compound, symmetry, case, theory, result
cubic Cs3Sb, Fm-3m, -, PBE+D3(BJ), volume 48.7 Å3/atom
CaPd2, Fd-3m, on the lattice of BaPd2, DFT (r2SCAN), N(E) within ~0.2 eV of E_F 0.494 states/eV per atom